Computed values

r²SCAN+rVV10 predicts that CsS₄TlY₂ in P6̄m2, hexagonal (at 300 K) has a 50% thermal conductivity accumulation frequency of 77 1/cm and a 90% thermal conductivity accumulation frequency of 152 1/cm.

r²SCAN+rVV10 gives Ga2SeS in P-3m1 (at 300 K) a 50% thermal conductivity accumulation frequency of 59 1/cm and a 90% thermal conductivity accumulation frequency of 118 1/cm.

r²SCAN+U gives quadruple perovskite Al₄Mn₃O₁₂Y (at 600 K) a 50% thermal conductivity accumulation frequency of 85 1/cm and a 90% thermal conductivity accumulation frequency of 444 1/cm.

r²SCAN predicts that SrHCl in P4/nmm (at 600 K) has a 50% thermal conductivity accumulation frequency of 78 1/cm and a 90% thermal conductivity accumulation frequency of 147 1/cm.

r²SCAN predicts that skutterudite As₃Co in Im3̄, cubic (at 300 K) has a 50% thermal conductivity accumulation frequency of 72 1/cm and a 90% thermal conductivity accumulation frequency of 182 1/cm.

r²SCAN+U gives Mn3O4 in Pbcm (at 600 K) a 50% thermal conductivity accumulation frequency of 82 1/cm and a 90% thermal conductivity accumulation frequency of 443 1/cm.

r²SCAN gives CuKNd₂S₄ in Cmcm, orthorhombic (at 300 K) a 50% thermal conductivity accumulation frequency of 43 1/cm and a 90% thermal conductivity accumulation frequency of 100 1/cm.

r²SCAN+U gives AlFeO₆Sr₂ in P4/mmm, tetragonal (at 600 K) a 50% thermal conductivity accumulation frequency of 101 1/cm and a 90% thermal conductivity accumulation frequency of 377 1/cm.

r²SCAN predicts that TiAl3-type Pd3In in I4/mmm (at 300 K) has a 50% thermal conductivity accumulation frequency of 87 1/cm and a 90% thermal conductivity accumulation frequency of 148 1/cm.

r²SCAN predicts that KPZn in P6₃/mmc, hexagonal (at 600 K) has a 50% thermal conductivity accumulation frequency of 77 1/cm and a 90% thermal conductivity accumulation frequency of 154 1/cm.

r²SCAN+rVV10 predicts that CCsEr₆I₁₂ in R3̄, rhombohedral (at 300 K) has a 50% thermal conductivity accumulation frequency of 21 1/cm and a 90% thermal conductivity accumulation frequency of 58 1/cm.

r²SCAN gives EuH2 in Pnma (at 300 K) a 50% thermal conductivity accumulation frequency of 61 1/cm and a 90% thermal conductivity accumulation frequency of 101 1/cm.

r²SCAN predicts that Zn2PdO4 in P4122 (at 600 K) has a 50% thermal conductivity accumulation frequency of 51 1/cm and a 90% thermal conductivity accumulation frequency of 95 1/cm.

r²SCAN+U predicts that O'3-NaNiO₂ in C2/m, monoclinic (at 300 K) has a 50% thermal conductivity accumulation frequency of 147 1/cm and a 90% thermal conductivity accumulation frequency of 308 1/cm.

r²SCAN+U predicts that Ba₃Nb₂O₉V in P3̄m1, trigonal (at 300 K) has a 50% thermal conductivity accumulation frequency of 61 1/cm and a 90% thermal conductivity accumulation frequency of 251 1/cm.

r²SCAN predicts that CaGeIrO6 in P-31c (at 300 K) has a 50% thermal conductivity accumulation frequency of 74 1/cm and a 90% thermal conductivity accumulation frequency of 144 1/cm.

r²SCAN predicts that MgO₆SnTe in P321, trigonal (at 600 K) has a 50% thermal conductivity accumulation frequency of 62 1/cm and a 90% thermal conductivity accumulation frequency of 131 1/cm.

r²SCAN gives Cu₃PSe₄ in I4̄2m, tetragonal (at 300 K) a 50% thermal conductivity accumulation frequency of 28 1/cm and a 90% thermal conductivity accumulation frequency of 73 1/cm.

r²SCAN gives GaH₂Rb in Pnma, orthorhombic (at 300 K) a 50% thermal conductivity accumulation frequency of 41 1/cm and a 90% thermal conductivity accumulation frequency of 221 1/cm.

r²SCAN gives CuAu-ordered GaInP₂ in P4̄m2, tetragonal (at 600 K) a 50% thermal conductivity accumulation frequency of 59 1/cm and a 90% thermal conductivity accumulation frequency of 103 1/cm.

r²SCAN predicts that CaCuO2 in Cmmm (at 600 K) has a 50% thermal conductivity accumulation frequency of 115 1/cm and a 90% thermal conductivity accumulation frequency of 333 1/cm.

r²SCAN gives Co₅MnSe₈ in F4̄3m, cubic (at 300 K) a 50% thermal conductivity accumulation frequency of 56 1/cm and a 90% thermal conductivity accumulation frequency of 132 1/cm.

r²SCAN+rVV10 gives BiRb₂Se₄Y in P2/m, monoclinic (at 300 K) a 50% thermal conductivity accumulation frequency of 39 1/cm and a 90% thermal conductivity accumulation frequency of 101 1/cm.

r²SCAN+rVV10 gives Ag2ZnSnTe4 in I-4 (at 300 K) a 50% thermal conductivity accumulation frequency of 17 1/cm and a 90% thermal conductivity accumulation frequency of 61 1/cm.

r²SCAN+rVV10 predicts that Ce₂LiRbS₄ in Cmcm, orthorhombic (at 300 K) has a 50% thermal conductivity accumulation frequency of 40 1/cm and a 90% thermal conductivity accumulation frequency of 105 1/cm.

r²SCAN gives Ca3RuO6 in R-3 (at 600 K) a 50% thermal conductivity accumulation frequency of 67 1/cm and a 90% thermal conductivity accumulation frequency of 173 1/cm.

r²SCAN gives BiO₈Pt₃ in P6₃mc, hexagonal (at 300 K) a 50% thermal conductivity accumulation frequency of 49 1/cm and a 90% thermal conductivity accumulation frequency of 192 1/cm.

r²SCAN+rVV10 predicts that SrGa2Se4 in Cccm (at 600 K) has a 50% thermal conductivity accumulation frequency of 39 1/cm and a 90% thermal conductivity accumulation frequency of 116 1/cm.

r²SCAN predicts that Al₂O₆W in P4₂/mnm, tetragonal (at 600 K) has a 50% thermal conductivity accumulation frequency of 89 1/cm and a 90% thermal conductivity accumulation frequency of 329 1/cm.

r²SCAN predicts that Sr2B2O5 in P21/c (at 300 K) has a 50% thermal conductivity accumulation frequency of 45 1/cm and a 90% thermal conductivity accumulation frequency of 114 1/cm.

r²SCAN+U predicts that MnO₆SnZr in P4₂nm, tetragonal (at 600 K) has a 50% thermal conductivity accumulation frequency of 88 1/cm and a 90% thermal conductivity accumulation frequency of 232 1/cm.

r²SCAN+U predicts that F₆NiRh in R3̄, rhombohedral (at 300 K) has a 50% thermal conductivity accumulation frequency of 67 1/cm and a 90% thermal conductivity accumulation frequency of 165 1/cm.